Computed values

We ran SevenNet-l3i5 (machine-learned potential) on substitutional Ge (Ge_Si) in diamond cubic silicon (Fd-3m, No. 227) (1/54 substitution) and found that its substitution energy E_sub is 0.04 eV.
When a Si substitutional on Sb (Si_Sb) (site 2 of 2) in platinum bismuth antimonide (PtBiSb) (R3, No. 146) (1/8 substitution) is calculated with rev-vdW-DF2 (remark: doubtful: it includes the strain energy of another functional's geometry), the substitution energy E_sub is 0.29 eV.
When a Br substitutional on S (Br_S) in Janus SnSSe (1/9 substitution) is calculated with DFT-r2SCAN (remark: doubtful: it includes the strain energy of another functional's geometry), the substitution energy E_sub is -0.05 eV.
When a Br substitutional on Se (Br_Se) in NbMoS3Se (P3m1, No. 156) (1/4 substitution) is calculated with MACE-MPA-0 (machine-learned potential) (remark: doubtful: it includes the strain energy of another functional's geometry), the substitution energy E_sub is -0.03 eV.